Simulation summary

compound & case & method & remark & ligand-uptake reaction energy [eV] \\
\hline
α-AlF3(01-12) with one added AlF3 unit & reaction AlCl* + F* + SiCl4(g) → AlCl2* + SiFCl3(g) at the added Al atom (originally bonded to 5 F), 1.92 nm² cell & ωB97M-V//r2SCAN+rVV10 & not checked against measurements; a state may be metastable & -0.11 \\